Simulation summary

orthorhombic CaScNi2Al4 (Amm2), (010) facet, 8.0 Å thick film by HSE06 hybrid DFT (remark: doubtful: it includes the strain energy of another functional's geometry) => surface energy 1.58 J/m2